Calculated properties

dissociation of adsorbed CH3CH2I into adsorbed C2H5 and I on I-precovered Rh(111) (5.0 I atoms per nm²), slab area 1.01 × 10⁻¹⁴ cm² per cell by harmonic transition-state theory on RPBE//rev-vdW-DF2 (remark: any barrier to entering the layer is left out) -> log10 of the reaction probability per collision from the gas (300 °C, if the layer doesn't block it) -17.4
the reaction CH3OH* → CH3O* + H* on Mo(110) precovered with 12.5 CO per nm², 1.12 nm² cell by harmonic transition-state theory on RPBE//rev-vdW-DF2 (remark: any barrier to entering the layer is left out) -> log10 of the reaction probability per collision from the gas (300 °C, if the layer doesn't block it) -19.2
HCHO* → CH2* + O* on Ru(0001) at a p-cymene precoverage of 0.6 nm⁻², 1.59 nm² cell, cymene: p-cymene by harmonic transition-state theory on r²SCAN+rVV10//rev-vdW-DF2 (remark: the same calculation in rev-vdW-DF2 missed its lab check on clean surfaces' barriers; any barrier to entering the layer is left out) -> log10 of the reaction probability per collision from the gas (300 °C, if the layer doesn't block it) 0.0
elementary step *N2H4 → 2 *NH2 on Ir(111) in the presence of 2.9 preadsorbed PF3 species per nm², slab area 1.03 × 10⁻¹⁴ cm² per cell by harmonic transition-state theory on RPBE//rev-vdW-DF2 (remark: the barrier may be too low, as DFT didn't follow the whole path; any barrier to entering the layer is left out) -> log10 of the reaction probability per collision from the gas (300 °C, if the layer doesn't block it) -0.9